## bare GaN(10-10), F atom (bonded to B, and to Ga of the surface) of intact adsorbed BF3, coverage 1.01 per nm²
r²SCAN+rVV10 results
remark: partly dissociated, with a bond stretched by over 18%
bond length d(F-B): 1.56 Å
adsorbate–surface F–Ga bond length: 1.97 Å
height above the topmost non-hydrogen atom of the adsorbate-free surface: 1.5 Å